DFT results

Formula  Space group  Case  Theory  Wavenumber below which vibrational modes carry 50% of the heat current [1/cm]  Wavenumber below which vibrational modes carry 90% of the heat current [1/cm]
Ag₂AlBO₄  I4̄  at 300 kelvin  r2SCAN  63  366